Calculated properties

Cl-substituted β-Si3N4(0001) (rearranged, initially clean, 4.0 N replaced per nm², 3 Cl per replaced N) (1.50 nm² slab cell) was studied in r2SCAN+rVV10 (remark: a rebuilt layer, which a real surface needn't reach), where its mean Bader charge before modification of surface Si bonded to 1 Cl of the added atoms equals 3.14 e, its mean QTAIM (Bader) atomic charge of surface Si in the modified surface, 1 added Cl attached equals 3.16 e, its mean Si–N back-bond length before modification, for back bonds that stay intact, surface Si bonded to 1 of the added Cl equals 1.738 Å and its avg. Si-N back bond length, modified surface, intact bonds, surface Si with 1 added Cl equals 1.727 Å.
AlN(10-10), with one OH on each top Al and one H on each top N, after adsorbing 2.2 HCl per nm² (0.93 nm² slab cell) was studied in r2SCAN+rVV10 (remark: a rebuilt layer, which a real surface needn't reach; the starting surface has a lower form), where its mean Bader charge before the modification, lifted surface Al bonded to 2 Cl of the added atoms equals 2.52 e and its mean Bader charge on the modified surface, lifted Al bonded to 2 added Cl equals 2.53 e.